{"formula": "AlSb(BO3)2", "sg": "C2, #5", "case": "element: B", "xc": "DFT (r2SCAN)", "average B 1s screening shift [eV]": 3.06}